formula  system  theory  remark  mean optical dielectric constant
tetragonal (P42/nmc) HfO2 with Si on 6.25% of the cation sites  clamped to the polar phase's (001) plane at +2% biaxial strain, in its own lowest orientation, one quasi-random Hf30Si2O64 cell  DFT (LDA)  not checked against measurements; the tetragonal cell is distorted, and is tetragonal only on average  4.94
HfO₂:Ti (37.5 cat%) in the monoclinic P21/c phase  zero stress, one Hf₂₀Ti₁₂O₆₄ special quasirandom structure (SQS)  DFT (PBEsol)  not checked against measurements  5.82